DFT results

crystal, case, method, remark, barrier to hop into a neighbouring Cu vacancy [eV]
Sb substituting for Cu in amorphous Cu50Zr50, site average, r2SCAN, not checked against measurements; a learned potential made the glass; only 1 site gave a value; sites were chosen for an easy hop of the host's atom, 2.03